monoclinic HfO2 [P21/c], N on O's site next to interstitial H, charge +1, spin 1/2, on the O site with 3 Hf at a mean 2.08 Å, about C1 symmetry, nucleus: O with 4 Hf at 2.15 to 2.29 Å, 2.57 Å from the atom with the most spin by DFT-HSE06 (remark: this charge is never the stable one) => ¹⁷O HFC principal value A_ii (lowest in magnitude) -1.92 MHz, ¹⁷O A-tensor eigenvalue of intermediate magnitude -2.02 MHz, largest-magnitude principal value of the ¹⁷O hyperfine tensor -21.1 MHz, core-polarization contribution to the ¹⁷O isotropic hyperfine coupling constant 5.12 MHz
rutile SnO2 [P4_2/mnm], interstitial O (O_i), charge +1, spin 1/2, about C1 symmetry, nucleus: O with 1 O at 1.31 Å and 2 Sn at 2.09 to 2.34 Å, part of the defect and with the most spin, mean of 2 alike by DFT-HSE06 => ¹⁷O HFC principal value A_ii (lowest in magnitude) 39.0 MHz, ¹⁷O A-tensor eigenvalue of intermediate magnitude 43.0 MHz, largest-magnitude principal value of the ¹⁷O hyperfine tensor -212 MHz, core-polarization contribution to the ¹⁷O isotropic hyperfine coupling constant 69.2 MHz
alpha-Al2O3 [R-3c], C on Al's site next to interstitial H, charge -1, spin 1/2, about C1 symmetry, nucleus: O with 1 C at 1.42 Å and 3 Al at 1.93 to 2.02 Å, 1.42 Å from the atom with the most spin by DFT-HSE06 (remark: this charge is never the stable one) => ¹⁷O HFC principal value A_ii (lowest in magnitude) -12.1 MHz, ¹⁷O A-tensor eigenvalue of intermediate magnitude -14.3 MHz, largest-magnitude principal value of the ¹⁷O hyperfine tensor -47.7 MHz, core-polarization contribution to the ¹⁷O isotropic hyperfine coupling constant 6.67 MHz
α-quartz SiO2 [P3_221], Zr-O pair (Zr_Si–O_i), charge +2, spin 1, about C1 symmetry, nucleus: O with 2 Si at 1.57 to 1.65 Å, 3.31 Å from the atom with the most spin by DFT-HSE06 => ¹⁷O HFC principal value A_ii (lowest in magnitude) -1.94 MHz, ¹⁷O A-tensor eigenvalue of intermediate magnitude -2.10 MHz, largest-magnitude principal value of the ¹⁷O hyperfine tensor -6.11 MHz, core-polarization contribution to the ¹⁷O isotropic hyperfine coupling constant 0.84 MHz